At the DFT-r2SCAN level, the (100) facet of Ti2IrNiGe2 (Pmn2_1) (3.9-Å-thick slab) shows a specific surface energy of 1.94 J m⁻². According to MACE-MPA-0 (machine-learned potential), In2AlGaO6 (Cm) has a bulk modulus B of 132 GPa. According to r2SCAN+rVV10, a sheet of CrSiTe3 (R-3) (2 layers) has a magnetic moment per atom of 0.60 Bohr magnetons per atom. At the DFT-PBEsol level, Al at the Ge position (Al_Ge) (site 5 of 5) in Ge5S2Te3 (Cm) (20% Al substitution) shows a computed gap between the highest occupied and lowest unoccupied levels of 0.000 eV. At the SevenNet-l3i5 (machine-learned potential) level, a neutral Cd vacancy in BaCdAlSi2 (P3m1) (30-atom cell, from the pure elements) shows a defect formation enthalpy ΔH_f of 0.06 eV. According to PBE0, the (110) surface of GeSiO4 (I41md) (8.6 Å film) has a conduction band minimum below the vacuum level of 4.49 eV. At the PW91 level, Ag at the Cd position (Ag_Cd) in rocksalt CdS (Fm-3m) (1 out of 16) (remark: doubtful) shows a total spin moment per cell of 0.404 μ_B and a largest local magnetic moment (spin contribution) of 0.059 μ_B. At the DFT-PBE level, Ga at the Al position (Ga_Al) in VCr2AlO6 (R3) (1 out of 4) (remark: not the ground state) shows a total spin moment per cell of 32 μ_B and a largest local magnetic moment (spin contribution) of 2.442 μ_B. According to HSE06@PBE, GeSi2N4 (Pm) has a computed width of the largest electronic gap close to E_F of 5.205 eV and a computed gap between the highest occupied and lowest unoccupied levels of 5.205 eV. At the CHGNet 0.3.0 (machine-learned potential) level, MnCdV2O7 (C2) (remark: not the ground state) shows an average volume per atom of 14.1 Å3/atom. At the MACE-MPA-0 (machine-learned potential) level, NaLaHfZrO6 (I-4) (remark: doubtful: the cell and its end members may not have kept one structure) shows a NaLaZr2O6–NaLaHf2O6 mixing energy (I-42m endmembers as reference) of 0.338 meV/atom. According to DFT-PBEsol, Sn at the In position (Sn_In) in a sheet of BiInS3 (1 out of 7) (remark: doubtful) has a conduction band minimum below the vacuum level of 5.10 eV. At the PBEsol+D3 level, Ga5SbP6 (P1) (remark: doubtful: the gap is so narrow that the bands may be crossed or inverted) shows a computed electronic band gap of 0.04 eV. According to DFT-r2SCAN, HfTiSi4 (P2_1/m) has an electronic density of states near the Fermi level (within about 0.4 eV) of 0.242 states/eV per atom. At the DFT-PBE level, a thin film exposing the (10-10) face of MgCd2Zn3O6 (~10 Å thick ({11-20} of the parent hexagonal lattice), outermost Cd replaced by Ge) shows a computed lowest direct bandgap of 1.460 eV. At the vdW-DF-C09 level, neutral In on the Sb site (In_Sb) in In2SbBi (P4mm) (calculated in a cell of 32 atoms) shows an electronic density of states near the Fermi level (within about 0.4 eV) of 0.363 states/eV per atom. At the PBE+D3(BJ) level, a neutral As-on-Ge antisite (site 1 of 2) in a sheet of GeAsSe (24-atom cell) shows a valence band maximum below the vacuum level of 4.20 eV. At the PBE+D3 level, P at the Te position (P_Te) (site 2 of 2) in InTe (R3m) (1 out of 14) shows a computed gap between the highest occupied and lowest unoccupied levels of 0.000 eV. According to PBE+D3(BJ), W2MoS5Se (Cm) has an E_form of -0.92 eV per atom. At the DFT-r2SCAN level, F at the O position (F_O) (site 3 of 3) in RuIr3O8 (Cmmm) (12.5% F substitution) shows an electronic density of states near the Fermi level (within about 0.4 eV) of 0.472 states/eV per atom. At the DFT (LDA) level, a sheet of 1T-Sc2CCl2 (P-3m1) (1 layer) shows an energy of cleavage of 0.11 J m⁻². At the DFT-PBE level, the (010) facet of Ga2Al3As3Sb2 (Cm) (8.4-Å-thick slab) shows a valence band maximum below the vacuum level of 4.99 eV. At the SevenNet-l3i5 (machine-learned potential) level, a neutral N vacancy defect (Vac_N) (next to 4 Al and 2 Sc) in ScAl3N4 (Pm-3m) (32-atom cell, chemical potentials of the pure elements) shows a defect formation enthalpy ΔH_f of 4.54 eV. According to DFT-r2SCAN, the (11-20) surface of YScInN3 (P3m1) (8.4 Å film) has a computed lowest direct bandgap of 1.041 eV. According to DFT-r2SCAN, Ti2TaCo3 (Cm) has a cell parameter a of 11.31 Å, a b of 3.668 Å, a unit-cell parameter c of 7.732 Å and a lattice parameter β (conventional cell) of 91.30 °. At the PBE+D3(BJ) level, neutral In on the Te site (In_Te) in In3GaTeSe3 (P3m1) (calculated in a cell of 32 atoms) (remark: doubtful: the moment doesn't fit the electron count, so bands are partly filled on this k-mesh) shows a total spin moment per cell of 0.556 μ_B and a largest local magnetic moment (spin contribution) of 0.081 μ_B. At the WC level, Hf2CN (P-3m1) shows an electronic density of states near the Fermi level (within about 0.2 eV) of 0.286 states/eV per atom and an average Fermi velocity of 5.546 10⁵ m/s. According to DFT (LDA), Ag2Mg3Zn (P63/mmc) has an average volume per atom of 17.5 Å3/atom. At the DFT-PBE level, the neutral Cu interstitial (Cu_i) in rhombohedral GaF3 (calculated in a cell of 32 atoms) shows a max. displacement of host atoms of 0.152 Å. According to DFT-PBE, the (100) surface of MoCoNiSi6 (I4mm) (7.3 Å film) has a computed electronic band gap of 0.00 eV. At the DFT-PBEsol level, the (010) surface of AuCuSn2 (Imm2) (5.3 Å film) shows a vacuum work function of 4.43 eV. At the DFT-PBE level, the (010) facet of CoNiAs2 (Pnnm) (12.5-Å-thick slab) shows an electronic density of states near the Fermi level (within about 0.2 eV) of 0.615 states/eV per atom.